DFT results

With DFT (r2SCAN), we obtain for trigonal Hf4GeAs3 [P-3m1, No. 164] a permittivity at 633 nm (ε1) of -0.47 and a permittivity at 633 nm (ε2) of 17.
With r²SCAN+rVV10, we obtain for monoclinic Tl3LaNp2Te6 [C2/m, No. 12] a mean Bader basin volume (Tl) of 32.6 Å³, a mean Bader basin volume (La) of 23.7 Å³, a mean Bader basin volume (Np) of 24.2 Å³ and a mean Bader basin volume (Te) of 44.2 Å³.